{"compound": "orthorhombic ZrPdPt7", "space_group": "#42", "method": "PET-OMat-S (machine-learned potential)", "isotropic aggregate VS [km s⁻¹]": 2.026, "θD from elastic constants [K]": 269.2}
{"compound": "rhombohedral MgCd5ZnTe7", "space_group": "#160", "method": "MACE-MPA-0 (machine-learned potential)", "lowest zone-center optical phonon frequency (negative if imaginary) [cm^-1]": 15.72}
{"compound": "zinc-blende cadmium telluride", "system": "(111) plane strained biaxially by -2%", "method": "HSE06", "theoretical bandgap [eV]": 1.52, "observed": "unstrained CdTe (β, F-43m): band gap = 1.44 eV (300 K)"}
{"compound": "rhombohedral CsYTl2I6", "space_group": "#146", "method": "evGW0@r2SCAN", "theoretical bandgap [eV]": 5.06}
{"compound": "triclinic GaAsSSe3", "space_group": "#1", "method": "TM", "effective mass of electrons [m0]": 0.54}
{"compound": "GaSeF", "space_group": "R3m", "system": "at 6 GPa", "method": "GLLB-SC", "theoretical bandgap [eV]": 4.23}
{"compound": "rhombohedral Ag2SiTeO6", "space_group": "#146", "method": "r2SCAN", "D_calc [g/cm^3]": 6.317, "average nearest-neighbor distance [Å]": 1.932, "unit-cell parameter a [Å]": 4.980, "c lattice constant [Å]": 17.16, "average distance from the Ag site to its first coordination shell [Å]": 2.472}
{"compound": "orthorhombic Hf2ZrGa3", "space_group": "#65", "method": "r2SCAN+SOC", "density of states N(E) averaged over approximately EF ± 0.2 eV [states/eV per atom]": 0.590}
{"compound": "rhombohedral Zn2Ga3AlO8", "space_group": "#166", "method": "SevenNet-l3i5 (machine-learned potential)", "bulk modulus B [GPa]": 173}
{"compound": "trigonal InAl5As3Sb3", "space_group": "#156", "system": "(11-20) plane strained biaxially by -0.5%", "method": "PBEsol", "strain energy [meV atom⁻¹]": 0.500, "average in-plane stress (tensile positive) [GPa]": -0.599}
{"compound": "tetragonal GaAl2BN4", "space_group": "#121", "method": "vdW-DF2", "remark": "without LO-TO splitting", "ω_max(Γ) [cm^-1]": 756}
{"compound": "monoclinic HfTiSe4", "space_group": "#10", "method": "r2SCAN+D3(BJ)+SOC", "density of states N(E) averaged over approximately EF ± 0.2 eV [states/eV per atom]": 0.126}
{"compound": "tetragonal Fr2SnCl4", "space_group": "#139", "method": "MS0", "formation energy [eV atom⁻¹]": -1.66}
{"compound": "hexagonal Hf4N2AsTe", "space_group": "#187", "method": "optB88-vdW", "volume [Å3/atom]": 16.3}
{"compound": "tetragonal Ba2SrSnO", "space_group": "#123", "method": "LAK", "formation energy [eV atom⁻¹]": -1.56}
{"compound": "wurtzite-kesterite silver zinc tin sulfide", "method": "HSE06", "theoretical bandgap [eV]": 1.83}